DFT results

LAK on r2SCAN geometries gives an O atom (bonded to 2 Ga and 1 Zn; 3.87 Å from the defect) at interstitial H (charge -1; as a hydroxyl; nearest metals Ga at 2.4 Å, In at 2.7 Å, In at 2.8 Å, Ga at 3.1 Å and Zn at 3.4 Å) in a-In–Ga–Zn–O with cation ratio In:Ga:Zn = 1:3:2 (remark: such values missed their lab check; a learned potential made the glass; metals trap two of the electrons, and in HSE06 such forms are almost never as stable as charge +1) a ¹⁷O quadrupolar coupling constant C_Q of 4.60 MHz.
transition-state theory on rev-vdW-DF2//r2SCAN+rVV10 gives isopropoxodimethylaluminium adsorbed on a full inhibitor layer of acetylacetone (enol) (bound by Hacac → C5H7O2* + ½ H2; 2.7 per nm²), less one molecule per cell, on bare W(110) (1.48 nm² cell) (remark: not checked against measurements; with estimated vibrations) an activation energy for molecular desorption from the Arrhenius equation at 250 °C of 2.13 eV, a log10 of the molecular desorption rate constant in s⁻¹ at 150 °C of -5.5, a log10 of the molecular desorption rate constant in s⁻¹ at 250 °C of -0.6 and a log10 of the molecular desorption rate constant in s⁻¹ at 350 °C of 2.7.
RPBE//rev-vdW-DF2 gives Co(0001) slab with a NH3 adsorbate layer (supercell area of 0.85 nm²) (remark: not checked against measurements) an average adsorption energy per adsorbate at a coverage of 1.2 nm⁻² (negative if bound) of -0.40 eV, an average adsorption energy per adsorbate at a coverage of 2.4 nm⁻² (negative if bound) of -0.30 eV, an average adsorption energy per adsorbate at a coverage of 3.5 nm⁻² (negative if bound) of -0.20 eV, an average adsorption energy per adsorbate at a coverage of 4.7 nm⁻² (negative if bound) of -0.13 eV and an average adsorption energy per adsorbate at a coverage of 5.9 nm⁻² (negative if bound) of 0.02 eV.
ωB97M-V/C-PCM//B3LYP-D4 predicts that the aqueous oxidation of the Si-Si bond of SiH(OSiH3)(SiH3)-SiH3 (a cluster model of silicon's native oxide) by peracetic acid (3 additional explicit water molecules, 1 M etchant, stepwise oxidation) (remark: this method missed its lab check; the change with temperature is unreliable) has a log10 of the pseudo-first-order Eyring rate constant per bond in s⁻¹ at 80 °C and 1 mol/L etchant of -4.1.